Simulation summary

crystal & symmetry & case & method & remark & result \\
\hline
Ca4Mg3H14 & P-62m & - & r²SCAN & - & ε$_{s}$ 13 \\
GeAs$_{2}$ & Pbam & hole transport & HSE06 + SOC & - & peak τ-scaled power factor σS²/τ at 300 K 11 ×10¹⁰ W/(m K² s); peak τ-scaled power factor σS²/τ at 600 K 21 ×10¹⁰ W/(m K² s); peak τ-scaled power factor σS²/τ at 900 K 27 ×10¹⁰ W/(m K² s) \\
Cu2CdSiSe2S2 & Fmm2 & electrons & HSE06 + SOC & - & Seebeck coefficient α for a doping density of 1e+18/cm³ at 900 K -433 uV/K; Seebeck coefficient α for a doping density of 1e+19/cm³ at 900 K -242 uV/K; Seebeck coefficient α for a doping density of 1e+20/cm³ at 900 K -100 uV/K \\
ZrTi2Ni2Pd2As4 & Pm & holes & r²SCAN + SOC & The undoped crystal's own electrons and holes change the coefficient by 10 μV/K or more up to 10²⁰ per cm³ at 300 K, up to 10²¹ at 600 K and up to 10²¹ at 900 K, and the second set's often at heavier doping and lower temperature too. Those values, of which some even have their sign reversed, hang on the overlap, and on giving electrons and holes the same relaxation time. r2SCAN can close a real gap & Seebeck coefficient α for a doping density of 1e+18/cm³ at 600 K -8 uV/K; Seebeck coefficient α for a doping density of 1e+19/cm³ at 600 K -8 uV/K; Seebeck coefficient α for a doping density of 1e+20/cm³ at 600 K -1 uV/K; Seebeck coefficient α for a doping density of 1e+21/cm³ at 600 K 39 uV/K \\
Zn3TeSe2 & Cc & - & r²SCAN+rVV10 & - & rms displacement u$_{rms}$ of Se along [100] at T = 298 K 0.098 angstrom; rms displacement of Se along the b axis at 298 K 0.098 angstrom; square root of the c-axis mean-square displacement (MSD) of Se at 298 K 0.100 angstrom \\
Cd$_{3}$Te$_{2}$Se & Cc & - & r²SCAN+rVV10 and r²SCAN & - & maximum e$_{33}$ over all directions 0.15 C m⁻²; piezoelectric coefficient d$_{33}$ maximized over crystal orientation 3.7 pC/N; maximum shear piezoelectric coefficient d 6.5 pC/N; hydrostatic d coefficient magnitude 0.1 pC/N; maximum g$_{33}$ over all directions 39.7 mV m/N; maximum k_t² 0.3 % \\
CsNbN$_{2}$ & Fd$\bar{3}$m & hole transport & HSE06 + SOC & - & Seebeck coefficient α for a doping density of 1e+18/cm³ at 600 K 702 uV/K; Seebeck coefficient α for a doping density of 1e+19/cm³ at 600 K 503 uV/K; Seebeck coefficient α for a doping density of 1e+20/cm³ at 600 K 305 uV/K; Seebeck coefficient α for a doping density of 1e+21/cm³ at 600 K 110 uV/K \\
CoCr2Se3S & Cm & - & r²SCAN & without LO-TO splitting & top zone-centre optical mode 339 cm^-1 \\